Calculated properties

When the reaction [C6H6N]* + HfCl4 → Cl* + [C6H6N]HfCl3 at a full inhibitor layer of aniline (bound by aniline + NH2* → C6H6N* + NH3; 3.8 per nm²) on aminated m-HfO2(001) with 3.8 bridging NH2/nm² and 3.8 bridging OH/nm² (surface cell area 1.06 nm², p = 10 Pa) is calculated with transition-state theory on ωB97M-V//r2SCAN+rVV10 (remark: not checked against measurements; in the adsorbed product the ligand only bridges to the surface; the slab has a lower form; with estimated vibrations), the Arrhenius activation energy for desorption of the gaseous product at 250 °C is 2.00 eV and the log10 of the rate coefficient for desorption of the gaseous product in s⁻¹ at 250 °C is 0.0.